| compound | symmetry | method | result |
|---|---|---|---|
| YBi2InO6 | P2_1/c, No. 14 | r2SCAN | Y RMS displacement per axis at 0 K 0.036 Å; Bi RMS displacement per axis at 0 K 0.032 Å; In RMS displacement per axis at 0 K 0.033 Å; O RMS displacement per axis at 0 K 0.061 Å |
| Ba2Cu3O5 | Immm | r2SCAN | Ba RMS displacement per axis at 0 K 0.037 Å; Cu RMS displacement per axis at 0 K 0.042 Å; O RMS displacement per axis at 0 K 0.062 Å |
| AuO | C2/c, No. 15 | HSE06 + spin-orbit coupling | intrinsic conductivity normalised by the relaxation time τ at 300 K 1.5 ×10¹⁸ per Ω m s; intrinsic conductivity normalised by the relaxation time τ at 600 K 7.5 ×10¹⁸ per Ω m s; intrinsic conductivity normalised by the relaxation time τ at 900 K 15 ×10¹⁸ per Ω m s |
| cinnabar HgTe | - | r2SCAN+rVV10 | Hg RMS displacement per axis at 0 K 0.048 Å; Te RMS displacement per axis at 0 K 0.041 Å |